DFT results

MACE-MPA-0 (machine-learned potential) gives Rb3TlGa4Se4Te4 (C222) a formation energy of -0.73 eV/atom.
DFT-LDA predicts that a substitutional Mo impurity at the Zr site (Mo(Zr)) in Hf3ZrN4 (Pm-3m) (1 out of 4) has a near-Fermi-level density of states (DOS, window half-width ≈ 0.4 eV) of 0.317 states/eV per atom.
PBEsol+D3(BJ) gives the (010) surface of LiBC5 (Amm2) (11.5 Å film) an electron affinity of 4.76 eV.
PET-MAD-S 1.6+D3(BJ) (machine-learned potential) gives TiSn2S6 (C2/m) a formation energy of -0.90 eV/atom.
GGA-PBE gives the (110) surface plane of TiMoSi4 (F222) (6.1 Å thick layer) a WF of 4.24 eV.
GGA-PBEsol gives Mg8S6TeSe (Pm) a speed of sound (shear waves, polycrystal) of 2.511 km/s and a ΘD (elastic) of 291.4 K.
DFT-LDA gives Cu (Fm-3m) a near-Fermi-level density of states (DOS, window half-width ≈ 0.2 eV) of 0.296 states/eV per atom and an average Fermi velocity of 10.98 10⁵ m/s.
r²SCAN predicts that the (101) surface plane of KFe2As2 (I4/mmm) (3.6 Å thick layer) has a WF of 4.50 eV.
PBE+D3(BJ) gives Fe substituting for W (next to 4 S and 2 Se) in W2S3Se (C2/m) (1 in 8) a unit cell dimension a of 25.17 Å, a cell length b of 3.181 Å, a c lattice constant of 5.519 Å, a doped-site bond distance d_avg, averaged over the 6 nearest neighbours of 2.374 Å and a volume change per atom of -0.447 %.
PBE+D3(BJ) gives a substitutional Te impurity at the Br site (Te(Br)) in CsCl-type cesium bromide (Pm-3m) (1 out of 16) (remark: doubtful: it includes the strain energy of another functional's geometry) a substitutional energy of 3.47 eV.
DFT-LDA predicts that molybdenum mononitride (MoN) (P6_3/mmc) has a near-Fermi-level density of states (DOS, window half-width ≈ 0.4 eV) of 0.396 states/eV per atom.
PBE0@PBE predicts that the (11-20) surface plane of sodium tantalum oxide (NaTaO3) (R3c) (11.0 Å thick layer) has an IP of 8.10 eV.